Simulation summary

With r²SCAN, we obtain for a Zn atom (bonded to 5 O; 2.86 Å from the defect) at interstitial H (charge -1; as a hydroxyl; nearest metals Ga at 2.4 Å, Ga at 2.6 Å, Zn at 2.9 Å, In at 2.9 Å and Zn at 3.0 Å) in amorphous InGaZnO4 (remark: such values missed their lab check; a learned potential made the glass; it may ionize in a larger cell; metals trap two of the electrons, and in HSE06 such forms are almost never as stable as charge +1; includes a lasting rearrangement of the glass) a quadrupole coupling C_Q of ⁶⁷Zn of -17.2 MHz and a field-gradient asymmetry η of 0.40.

With ωB97M-V//r2SCAN+rVV10, we obtain for the reaction O-SiMe3* + GaMe3 → O-GaMe2* + SiMe4 (inhibitor's displacement; following O-H* + SiMe3(NMe2) → O-SiMe3* + HNMe2; the grafted Si is bonded to one O of the surface) on α-cristobalite SiO2(101) with 4.9 single silanols per nm² (1.63 nm² cell) (remark: not checked against measurements) an activation barrier (from the adsorbed state) of 2.61 eV, a transition-state energy (relative to the separated reactants) of 1.75 eV, a reverse barrier (from the adsorbed products) of 2.18 eV and an overall barrier (largest rise from any state to a later one, desorption included) of 2.61 eV.